Calculated properties

With DFT-r2SCAN, we obtain for tetragonal IrCo2Ni2 (P4/n, tetragonal) (superlattice with a 2 + 2 repeat) (remark: doubtful: it includes the strain energy of another functional's geometry) a ΔHf of 0.01 eV/atom.
With DFT-r2SCAN, we obtain for orthorhombic Sc3BiSeS (Pmmm, orthorhombic) (superlattice with a 1 + 1 repeat) a ΔHf of -1.50 eV/atom.
With WC, we obtain for tetragonal BaAu2Ga2 (P4/nmm, tetragonal) a ΔHf of -0.60 eV/atom.
Calculations on hexagonal Ir2GaSn (P-6m2, hexagonal) with PET-OMat-S (machine-learned potential) yield a ΔHf of -0.19 eV/atom.
Calculations on orthorhombic LaAuSbBi (Pmm2, orthorhombic) with MACE-MPA-0 (machine-learned potential) yield a ΔHf of -0.72 eV/atom.
Calculations on monoclinic Rb2Al2BiAsH2 (Pm, monoclinic) (superlattice with a 1 + 1 repeat) with r²SCAN+D4 (remark: doubtful: it includes the strain energy of another functional's geometry) yield a ΔHf of -0.42 eV/atom.
Calculations on monoclinic K4Sn2Ge2As2SbP (Cm, monoclinic) (superlattice with a 1 + 1 repeat) with LAK (remark: doubtful: it includes the strain energy of another functional's geometry) yield a ΔHf of -0.35 eV/atom.
With TPSS, we obtain for Li2Lu2Pd2SiGe (R3m) (2 + 2 superlattice) (remark: doubtful: it includes the strain energy of another functional's geometry) a ΔHf of -0.75 eV/atom.